a-Al<sub>2</sub>O<sub>3</sub> (7.2 OH/nm²), surface O atom (bonded to 2 Al; accepting an H bond from N; 2.4 Å below the adsorbate-free surface's top heavy atom) beside reacted Mo(NtBu)2(NMe2)2 (turned into C12H31MoN4 (with H from the slab, on O)), θ = 0.45 nm⁻² by r2SCAN on r2SCAN+rVV10 geometries (remark: one small patch, and a learned potential made the glass; the surface is metastable, as it has a lower form; other products may be lower) → Q<sub>Bader</sub> of O (ground state) -1.62 e, Q<sub>Bader</sub> of O (final state, incl. core-hole charge) -0.92 e
low-cristobalite SiO<sub>2</sub> (101) facet terminated by single silanols at 4.9/nm², O atom (in C9H17N2O3Zr; bonded to O and C; accepting an H bond from O) of the adsorbed product of the step O-Zr(C5H5)(NMe2)2* + O3 → O-Zr(C5H5)(NMe2)(NMeCH2-OOOH)* (earlier: ZrCp(NMe2)3 binds at O-H and loses NMe2 as HNMe2), θ = 0.61 nm⁻² by r2SCAN on r2SCAN+rVV10 geometries (remark: the product may have lower forms) → Q<sub>Bader</sub> of O (ground state) -0.56 e
bare, unpassivated (-111) surface of the monoclinic polymorph of HfO<sub>2</sub>, surface O atom (bonded to 3 Hf, and to W of the adsorbate; 0.8 Å below the adsorbate-free surface's top heavy atom) beside the adsorbed product of the step WF6 → WF5* + F*, θ = 0.76 nm⁻² by r2SCAN on r2SCAN+rVV10 geometries (remark: the product may have lower forms) → Q<sub>Bader</sub> of O (ground state) -1.25 e, Q<sub>Bader</sub> of O (final state, incl. core-hole charge) -0.79 e